DFT results

Formula; Symmetry; System; Theory; Remark; Result; experiment
CuCrO4; C2/c; -; r²SCAN; -; density of states within about 0.4 eV of the Fermi energy 0.264 states/eV per atom; -
L12 AuCu3; Pm-3m; -; OFR2; -; density of states within about 0.4 eV of the Fermi energy 0.284 states/eV per atom; -
SrLa2Ag; P4mm; -; BEEF-vdW; -; density of states within about 0.4 eV of the Fermi energy 1.297 states/eV per atom; -
Heusler MnCo2Ge; -; -; LDA; -; "density of states within about 0.4 eV of the Fermi energy 0.507 states/eV per atom; DOS spin polarization near EF 29.24 %; largest local spin magnetic moment μ_spin 2.883 μB"; ordered moment = 3.6 μB (L21, for Mn)
1T-TaS2; -; Pb on the Ta site, site fraction 1/18; r2SCAN+D3(BJ); doubtful: the cells may differ in a second way, such as a distortion that only some of them made, so their differences needn't come from the stated change; density of states within about 0.4 eV of the Fermi energy 0.408 states/eV per atom; -
Zr3Se2; Fmmm; -; HSE06; -; density of states within about 0.4 eV of the Fermi energy 0.269 states/eV per atom; -
Ba2Pt6GeAs; R-3m; Pb on the As site, site fraction 1/4; r2SCAN+rVV10; -; density of states within about 0.4 eV of the Fermi energy 0.365 states/eV per atom; -
Au5In8Sb2; Cm; -; HSE06; -; density of states within about 0.4 eV of the Fermi energy 0.284 states/eV per atom; -
Zr2Pt3NiSi4; P-4m2; neutral Pt vacancy (5-fold site), 40 atoms/cell; WC; -; density of states within about 0.4 eV of the Fermi energy 0.470 states/eV per atom; -
TiPt2Ga; Pmmn; -; mBEEF; -; density of states within about 0.4 eV of the Fermi energy 0.517 states/eV per atom; -
Pd2Cu3Ga8; Cmmm; -; HSE06; -; density of states within about 0.4 eV of the Fermi energy 0.268 states/eV per atom; -
YPd4Zn8; C2/m; neutral Zn vacancy (12-fold site), 26 atoms/cell; r²SCAN; -; density of states within about 0.4 eV of the Fermi energy 0.434 states/eV per atom; -
Ti5Sn3O; P63/mcm; -; GGA-PBEsol; -; density of states within about 0.4 eV of the Fermi energy 0.700 states/eV per atom; -
RuNi3Si2; Pmc21; -; optB88-vdW; -; density of states within about 0.4 eV of the Fermi energy 0.594 states/eV per atom; -
Ti3Pd3SiGe2; P-62m; -; GGA-PBEsol; -; "density of states within about 0.4 eV of the Fermi energy 0.645 states/eV per atom; formation energy referenced to the P-62m phases of TiPdGe and TiPdSi -13.02 meV/atom"; -
WHfS4; C2/m; -; rSCAN; -; density of states within about 0.4 eV of the Fermi energy 0.484 states/eV per atom; -
IrGe4; P3121; Mn on the Ge site (site 1 of 3), site fraction 1/24; r2SCAN+rVV10; -; "density of states within about 0.4 eV of the Fermi energy 0.241 states/eV per atom; DOS spin polarization near EF 5.27 %; total spin moment ms of the cell 4.082 μB; largest local spin magnetic moment μ_spin 4.098 μB"; -
Mo2C; P-31m; Mn on the Mo site, site fraction 1/18; GGA-PBEsol; -; "density of states within about 0.4 eV of the Fermi energy 0.655 states/eV per atom; DOS spin polarization near EF 3.21 %; total spin moment ms of the cell 2.304 μB; largest local spin magnetic moment μ_spin 1.990 μB"; -
Ni8SnAs2; P-1; -; LDA; -; density of states within about 0.4 eV of the Fermi energy 0.730 states/eV per atom; -
Ta3TiC4; I4/mmm; Zr substituting for Ti, 1 in 4; r²SCAN; -; density of states within about 0.4 eV of the Fermi energy 0.298 states/eV per atom; -
Au; I4/mmm; Ga substituting for Au, 1 in 36; PBEsol+D3(BJ); -; density of states within about 0.4 eV of the Fermi energy 0.271 states/eV per atom; -
YMnCo4; F-43m; neutral Co-on-Y antisite defect, 24 atoms/cell; HISS; -; "density of states within about 0.4 eV of the Fermi energy 0.262 states/eV per atom; DOS spin polarization near EF -19.72 %; largest local spin magnetic moment μ_spin 4.172 μB"; -
Ti2GaC; R-3m; neutral interstitial C, 64 atoms/cell; r²SCAN; -; density of states within about 0.4 eV of the Fermi energy 0.371 states/eV per atom; -
V12Al3Sn; Pmmm; neutral Al vacancy (site 1 of 2), 32 atoms/cell; GGA-PBEsol; -; density of states within about 0.4 eV of the Fermi energy 1.331 states/eV per atom; -
Ca6InO8; Fm-3m; -; BEEF-vdW; -; density of states within about 0.4 eV of the Fermi energy 0.708 states/eV per atom; -
HfZrIr6B; F-43m; -; GGA-PBEsol; -; "density of states within about 0.4 eV of the Fermi energy 0.372 states/eV per atom; formation energy referenced to the Fm-3m phases of Zr2Ir6B and Hf2Ir6B 0.370 meV/atom"; -
Ti3Ru2Fe; P4/mmm; Mn on the Ru site, with 12.5% manganese; r2SCAN+rVV10; doubtful: the average over energy may be far from the value at the Fermi level itself, and can even change the other way; density of states within about 0.4 eV of the Fermi energy 0.279 states/eV per atom; -
Sc4Ru2GaSn; R-3m; -; LDA; -; density of states within about 0.4 eV of the Fermi energy 0.533 states/eV per atom; -
SrCa2ZnN; P4/mmm; -; BEEF-vdW; -; density of states within about 0.4 eV of the Fermi energy 0.699 states/eV per atom; -
Ca2Pd4Ge3Si; P-4m2; neutral interstitial Si, 30 atoms/cell; BEEF-vdW; -; density of states within about 0.4 eV of the Fermi energy 0.451 states/eV per atom; -
PtNi3Si4; P21/m; -; r2SCAN-L; -; density of states within about 0.4 eV of the Fermi energy 0.289 states/eV per atom; -
TaCo2Al; Fm-3m; Zn on the Co site, site fraction 1/16; GGA-PBEsol; -; "density of states within about 0.4 eV of the Fermi energy 0.527 states/eV per atom; DOS spin polarization near EF -8.96 %; total spin moment ms of the cell 14.54 μB; largest local spin magnetic moment μ_spin 1.047 μB"; -